Calculated properties

## Sr3Sc2O7 [I4/mmm]
MACE-MPA-0 (machine-learned potential) results
E_f: -2.92 eV per atom

## Rb₂FCl [R3̄m]
SevenNet-0 (machine-learned potential) results
E_f: -2.30 eV per atom

## Zr₃PtS₃Se₅ [P3m1]
rVV10 results
E_f: -1.18 eV per atom

## CuAgSiSe₃ [P2₁]
r2SCAN results
E_f: -0.33 eV per atom

## Ru₅Si [Cmmm]
optB88-vdW results
remark: doubtful: it includes the strain energy of another functional's geometry
E_f: 0.05 eV per atom

## In3Sc2Os [P4/mmm]
WC results
remark: doubtful: it includes the strain energy of another functional's geometry
E_f: -0.31 eV per atom

## InP₂O₄Br [P4/mmm]
r2SCAN+D4 results
E_f: -1.10 eV per atom

## BaCu2Al [R-3m]
vdW-DF2 results
E_f: -0.36 eV per atom